Calculated properties

1. Zr4RhCu (P4/mmm): r2SCAN calculated energy gap 0.00 eV
2. N3SeS4Cl5 (P21/c): r2SCAN+rVV10 calculated energy gap 2.63 eV
3. α-NbO(PO4): r2SCAN elastic shear modulus 59 GPa, E 134 GPa
4. Sc3Ge7 (Cmmm): r2SCAN+rVV10 net magnetization 0.00 μ_B/atom
5. Ba3Al2P4 (C2/c): HSE06 calculated Eg^dir 1.76 eV
6. V3GaC2 (P63/mmc), O in an interstitial position: PBEsol single-atom oxygen binding energy in the host 1.55 eV, V(host + one O atom) − V(host) 5.9 Å3, Δμ_tot of the cell upon incorporation of a single O atom 0.00 μ_B
7. Y7Ru2Te2 (Imm2): r2SCAN net magnetization 0.15 μ_B/atom
8. Ba5Ta4O15 (P-3m1): r2SCAN energy of the self-trapped electron level below the conduction band edge 0.87 eV, energy gain on self-trapping of an excess electron 0.19 eV